Calculated properties

1. TiC in Fm-3m, Ar in an interstitial position (Ar_i), a further low-energy defect structure, host C dislodged to an off-lattice position by Ar taking its site, 6 Ti and 13 C around the Ar atom, which lies 0.06 Å from the closest ideal C site: r2SCAN+rVV10 on rescaled r2SCAN geometries (remark: not checked against measurements; the lowest interstitial has a host atom off its site, which may take a high barrier to reach) relative energy E_rel with respect to the site most favoured by r2SCAN (Ar with 6 Ti and 4 C neighbours, host C pushed off its lattice site, no zero-point correction) 0.17 eV
2. NiAl in Pm-3m, I in an interstitial position (I_i), non-ground-state site, I on an Al site plus one Al antisite on the Ni sublattice, CN 8 Ni / 7 Al, host Ni displaced, d = 0.19 Å to nearest ideal Al site: RPBE on rescaled r2SCAN geometries (remark: not checked against measurements; the lowest interstitial has a host atom off its site, which may take a high barrier to reach; the small cell strains the interstitial, raising its energy) E − E_min, E_min being r2SCAN's most stable I site (9 Ni and 6 Al neighbours, one Al on an Ni site, host Ni off its ideal sites), without zero-point correction 0.12 eV
3. NbC in Fm-3m, Cl in an interstitial position (Cl_i), a further low-energy defect structure, host C dislodged to an off-lattice position by Cl taking its site, 6 Nb and 13 C around the Cl atom, which lies 0.10 Å from the closest ideal C site: r²SCAN (remark: not checked against measurements; the small cell strains the interstitial, raising its energy) relative energy E_rel with respect to the site most favoured by r2SCAN (Cl with 6 Nb and 6 C neighbours, host C pushed off its lattice site, no zero-point correction) 0.03 eV
4. Ni3Si in Pm-3m, I in an interstitial position (I_i), another low site, I takes a site of Si and pushes that atom out, I next to 12 Ni, host Si/Ni displaced off the lattice sites, 0.02 Å from the nearest ideal Si site: r2SCAN+rVV10 on rescaled r2SCAN geometries (remark: not checked against measurements; the lowest interstitial has a host atom off its site, which may take a high barrier to reach; the whole cell distorts with the interstitial, so it may depend much on the cell's size; the small cell strains the interstitial, raising its energy) ΔE above r2SCAN's most stable configuration (I with 12 nearest-neighbour Ni, host Ni and Si off their lattice sites), no ZPE 0.08 eV
5. Mo3Si in Pm-3n, P in an interstitial position (P_i), alternative low-energy site, P coordinated by 5 Mo and 2 Si, 1.22 Å from the nearest ideal Mo position, with host Mo displaced off-lattice: PBEsol on rescaled r2SCAN geometries (remark: not checked against measurements) energy above the r2SCAN most stable configuration, P neighboured by 1 Si and 3 Mo with host Si shifted from its lattice positions, ZPE not included -0.01 eV
6. TiSi2 in Cmcm, interstitial C, another low site, C next to 3 Si and 2 Ti, 1.77 Å from the nearest ideal Ti site: r2SCAN+rVV10 on rescaled r2SCAN geometries (remark: not checked against measurements) energy relative to the most stable r2SCAN site (C with 3 Si and 2 Ti neighbors) excluding zero-point energy 0.15 eV
7. AuAl2 in Fm-3m, interstitial B, another low site, B next to 1 Au and 4 Al, 1.40 Å from the nearest ideal Au site: r²SCAN (remark: not checked against measurements; the lowest interstitial has a host atom off its site, which may take a high barrier to reach) energy above the r2SCAN most stable configuration, 8-fold Al-coordinated B with host Au shifted from its lattice positions, ZPE not included 0.14 eV
8. WC in P-6m2, Br in an interstitial position (Br_i), a further low-energy defect structure, host C dislodged to an off-lattice position by Br taking its site, 6 W and 9 C around the Br atom, which lies 0.07 Å from the closest ideal C site: RPBE on rescaled r2SCAN geometries (remark: not checked against measurements; the small cell strains the interstitial, raising its energy) relative energy E_rel with respect to the site most favoured by r2SCAN (Br with 6 W and 9 C neighbours, host C pushed off its lattice site, no zero-point correction) 0.13 eV
9. Nb2N in P-31m, F in an interstitial position (F_i), additional low-energy F_i geometry, neighbours Nb ×6 and N ×8, nearest pristine-lattice Nb site at 2.18 Å: RPBE on rescaled r2SCAN geometries (remark: not checked against measurements) energy relative to the most stable r2SCAN site (F with 4 Nb and 3 N neighbors) excluding zero-point energy 0.33 eV
10. MoN in Pnma, C in an interstitial position (C_i), alternative low-energy site, C replacing and ejecting N, 1 N neighbours, displaced N host atoms, 0.52 Å from the closest ideal N position: r²SCAN (remark: not checked against measurements) energy above the r2SCAN most stable configuration, 6-fold Mo-coordinated C with host N shifted from its lattice positions, ZPE not included 0.06 eV
11. TiAlN2 in I41/amd, P in an interstitial position (P_i), non-ground-state site, P occupying an N site and displacing that N, CN 3 Al / 3 Ti / 2 N, host N off lattice sites, d = 0.08 Å to nearest ideal N site: r2SCAN+rVV10 on rescaled r2SCAN geometries (remark: not checked against measurements; the small cell strains the interstitial, raising its energy) energy relative to r2SCAN's most stable site (P next to 3 Al, 3 Ti and 2 N, host N displaced off the lattice sites), without zero-point energy 0.11 eV
12. Ti2N in P42/mnm, Br in an interstitial position (Br_i), another low-energy site, Br takes the site of one N and kicks it out, Br with 6 Ti neighbors and 0.04 Å from the nearest ideal N site, host N off-lattice: RPBE on rescaled r2SCAN geometries (remark: not checked against measurements) energy relative to the most stable r2SCAN site (Br with 8 Ti and 4 N neighbors) excluding zero-point energy 0.00 eV
13. IrSi in Pnma, P in an interstitial position (P_i), a further low-energy defect structure, host Si dislodged to an off-lattice position by P taking its site, 6 Ir and 2 Si around the P atom, which lies 0.14 Å from the closest ideal Si site: r2SCAN+rVV10 on rescaled r2SCAN geometries (remark: not checked against measurements; the lowest interstitial has a host atom off its site, which may take a high barrier to reach) relative energy E_rel with respect to the site most favoured by r2SCAN (P with 6 Ir and 2 Si neighbours, host Si pushed off its lattice site, no zero-point correction) 0.06 eV
14. Au in Fm-3m, Cl in an interstitial position (Cl_i), alternative low-energy site, Cl coordinated by 6 Au, 2.06 Å from the nearest ideal Au position: r2SCAN+rVV10 on rescaled r2SCAN geometries (remark: not checked against measurements; the small cell strains the interstitial, raising its energy) energy above the r2SCAN ground-state configuration (Cl coordinated by 4 Au, ZPE not included) 0.24 eV